DFT results

Ge, vacancy–Bi complex (VGe–BiGe), at the measured lattice, charge 0, spin 1/2, about Cs symmetry, nucleus: Ge with 4 Ge at 2.44 to 2.46 Å, 4.18 Å from the atom with the most spin, mean of 2 alike
functional: PBEsol on HSE06 geometries
remark: probably depends on the cell's size; sensitive to the k-mesh; rough, as it's sensitive to the k-mesh; the isotropic part lacks core polarization
isotropic ⁷³Ge hyperfine coupling a: -3.21 MHz
axial ⁷³Ge hyperfine coupling b (A∥ = a + 2b): -0.92 MHz